We ran transition-state theory on HSE06-D3(BJ)//r2SCAN+rVV10 on the reaction O-H* + MoCl5 → O-MoCl4* + HCl at a full inhibitor layer of tris(dimethylamino)(methyl)silane (bound by SiMe(NMe2)3 + H* → SiC5H15N2* + C2H7N; 1.4 per nm²) on amorphous SiO₂ with 4.1×10¹⁴ OH/cm² (1.45 nm² cell, gas at 10 Pa) (remark: not checked against measurements; from a constrained structure, not a true saddle; its electronic state is in doubt; one patch of a glass that a learned potential made; the adsorbed precursor is ionized, so this holds only at about one per cell; the slab has a lower form; with estimated vibrations) and found that its activation energy for reaction out of the adsorbed state from the Arrhenius equation at 400 °C is 0.54 eV and its log10 k_fwd (k_fwd in s⁻¹, adsorbed reactant) at 400 °C is 8.2.
When the gas-phase dissociative ionization e⁻ + SeCl(SH) → Se(SH) + Cl⁺ + 2 e⁻ is calculated with r2SCAN-D4//ωB97X-D3(BJ) (remark: not checked against measurements), the 0 K thermochemical threshold energy is 15.43 eV.
We ran HSE06 on r2SCAN geometries on an In atom (neighbours O at 2.16, 2.17, 2.18, 2.20, 2.22 and 2.31 Å; nearest metal Zn at 3.20 Å; 4.37 Å from the defect) at an O vacancy (charge +1; the missing O was bonded to 2 In and 1 Ga; nearest metals In at 1.8 Å, In at 2.1 Å, Ga at 2.3 Å, In at 3.0 Å and Ga at 3.4 Å) in amorphous 3:2:1 indium-gallium-zinc oxide (remark: a learned potential made the glass; it may ionize in a larger cell; this form is never the stable one in HSE06) and found that its s contribution to the local spin moment in the PAW sphere is 0.003 electrons, its on-site p spin magnetisation within the PAW radius is 0.000 electrons and its l = 2 spin population in the atom's PAW augmentation sphere is 0.000 electrons.
We ran harmonic transition-state theory on RPBE//rev-vdW-DF2 on the reaction Al(Me-amd)(C2H5)* → Al(C2H5)* + Me-amd* on Al-terminated θ-CuAl2(001) (Me-amd: N,N'-dimethylacetamidinate) (remark: the saddle has no imaginary mode on a rigid slab; DFT didn't follow the whole path) and found that its log10(kf/s⁻¹) at 200 °C is 3.3, its log10(kf/s⁻¹) at 300 °C is 5.0, its log10(kf/s⁻¹) at 400 °C is 6.2 and its log10 of the reverse rate coefficient in s⁻¹ per surface site at 300 °C, for unit coverages of the reacting species is 1.4.
When a Si atom (in C3H9Si; bonded to 3 C, and to Si of the surface) of the adsorbed product of the step Si-H* + SiMe3(NMe2) → Si-SiMe3* + HNMe2 on (0001) face of SiC (4H polytype) in which every outermost silicon atom carries one hydrogen atom (coverage 1.02 per nm²) is calculated with r2SCAN+rVV10 (remark: the product may have lower forms), the Si-C bond distance is 1.88 Å, the bond distance r(Si–Si) to the surface is 2.49 Å and the height h above the top non-H atom of the adsorbate-free slab is 2.6 Å.
When AlN, layered hexagonal, buckling suppressed by constraint, Gd dopant on 16.7% of cation sites (clamped to the wurtzite phase's (0001) plane at 0% biaxial strain, one quasi-random Al40Gd8N48 cell) is calculated with r2SCAN+rVV10 (remark: not checked against measurements), the unit-cell parameter a is 3.227 Å and the unit-cell edge c is 4.766 Å.
When a Ga atom (bonded to 4 O at 1.84 to 1.87 Å) in amorphous Ga2O3 (defect-free, quenched sample 3) is calculated with HSE06 on r2SCAN geometries (remark: such values missed their lab check; a learned potential made the glass; the sign means little, as η is near 1), the ⁷¹Ga NMR quadrupolar coupling parameter C_Q is 9.8 MHz.
When an O vacancy in amorphous In-Ga-Zn oxide (In:Ga:Zn = 3:1:2) (168-atom sample no. 3) is calculated with DD-PBE0 (remark: a learned potential made the glass; not checked against measurements), the (+2/0) charge transition level below the conduction band minimum, between the most stable site of each charge state is 0.00 eV.
When a sodium interstitial defect (Naᵢ) in HfN in Fm-3m is calculated with DFT-r2SCAN (remark: not checked against measurements), the Na defect formation energy (reference: elemental bulk Na) is 9.65 eV.
We ran DFT-HSE06 on a fluorine interstitial defect (Fᵢ) in B-O₅Ta₂ (remark: the guest may have taken a host atom's site) and found that its closest fluorine–tantalum distance, charge state +3 is 1.96 Å, its closest fluorine–tantalum distance, charge state +2 is 1.95 Å and its closest fluorine–tantalum distance, charge state +1 is 1.97 Å.
We ran optB88-vdW//r2SCAN+rVV10 on the reaction [C2H2N3]H* + Hf(NMe2)4 → [C2H2N3]Hf(NMe2)3* + HNMe2 (Hf(NMe2)4 = tetrakis(dimethylamido)hafnium) at a full inhibitor layer of 1,2,4-triazole (bound by triazole → C2H3N3*; 3.8 per nm²) on bare (0001) face of ruthenium (1.57 nm² cell) (remark: not checked against measurements) and found that its ETS relative to the separated reactants is 0.08 eV, its Ea from the adsorbed state is 1.12 eV, its reaction energy from the separated reactants to the adsorbed products is -0.18 eV and its overall energy change of reaction from isolated reactants to isolated products is -0.46 eV.
We ran HSE06 on r2SCAN+rVV10 geometries on Hf₀.₅Zr₀.₅O₂ + 6.25 at.% Sc (cation basis), orthorhombic Pbca, antipolar, with 1.56% of O sites empty to balance the dopant charge (stress-free, one quasi-random Hf15Zr15Sc2O63 cell) (remark: not checked against measurements) and found that its highest occupied level relative to that of the polar Pca2_1 phase, aligned at the anions is -0.10 eV and its anion-aligned conduction band edge, with the polar Pca21 phase's conduction band edge as zero is -0.01 eV.